Simulation summary

Crystal, Symmetry, Functional, Calculated direct band gap [eV]
orthorhombic BaGd2S4, #62, HSE06, 2.62
Fe2OBr2, Fddd, r2SCAN+U, 2.64